Ba<sub>4</sub>Zr<sub>3</sub>S<sub>10</sub> (I4/mmm), +3% strain applied along the [110] axis by CHGNet 0.3.0 (machine-learned potential) => E<sub>strained</sub> − E<sub>unstrained</sub> 3.104 meV per atom, σ<sub>uniaxial</sub> (tensile > 0) 1.139 GPa
C<sub>8</sub>H<sub>26</sub>Al<sub>2</sub>N<sub>4</sub> (P-1), -1% (001) biaxial strain by rVV10 => E<sub>strained</sub> − E<sub>unstrained</sub> 0.023 meV per atom, average in-plane normal stress (+ tensile, − compressive) -0.239 GPa
2H delafossite YCuO<sub>2</sub>, -2.4% (10-10) biaxial strain by GGA-PBEsol => E<sub>strained</sub> − E<sub>unstrained</sub> 15.72 meV per atom, average in-plane normal stress (+ tensile, − compressive) -6.734 GPa
MnSn<sub>2</sub> (I4/mcm), +0.8% strain applied along the [001] axis by GGA-PBEsol => E<sub>strained</sub> − E<sub>unstrained</sub> 0.651 meV per atom, σ<sub>uniaxial</sub> (tensile > 0) 1.373 GPa